DFT results

At the r²SCAN+rVV10 level, a free-standing (111) film of 5 cation layers cut from polar orthorhombic (Pca21) Hf0.5Zr0.5O2 (polar axis c, Hf and Zr in alternate planes, with 1 × (O replaced by N on the positive face and O replaced by F on the negative face) per 45 Å² cell) (remark: not checked against measurements) shows a mean bond length in cation layer 1 (counted from the polarization's positive face) of 2.114 Å, a mean bond length in cation layer 2 (counted from the polarization's positive face) of 2.150 Å, a mean bond length in cation layer 3 (counted from the polarization's positive face) of 2.138 Å, a mean bond length in cation layer 4 (counted from the polarization's positive face) of 2.138 Å and a mean bond length in cation layer 5 (counted from the polarization's positive face) of 2.115 Å.
At the r²SCAN+rVV10 level, one He atom in Ga2O3 in non-crystalline form (static geometry at the minimum-energy site of one simulation cell, centre 2.44 Å from the closest atom of the guest-free glass, closest contact He···Ga = 2.46 Å) (remark: a learned potential made the glass) shows a Bader charge of He of -0.03 e, a largest displacement of an atom of the glass of 0.25 Å and a strain energy of the glass of 0.01 eV.